compound, space group, case, method, kinetic energy distribution (KED) fraction for the Be atom in the defect, normalized kinetic energy distribution (KED) weight in the mode for a neighboring N atom 1.74 Å away from the defect's Be, normalized kinetic energy distribution (KED) weight in the mode for a neighboring N atom 1.72 Å away from the defect's Be, normalized kinetic energy distribution (KED) weight in the mode for a neighboring N atom 1.80 Å away from the defect's Be, angle between the c axis and the displacement of the defect Be atom [deg]
wurtzite GaN, P63mc, "Be on Ga's site next to interstitial F, charge 0, C1 symmetry, local vibrational mode: the 4th highest of 5, in a phonon gap", DFT (r2SCAN), 0.33, 0.25, 0.13, 0.07, 28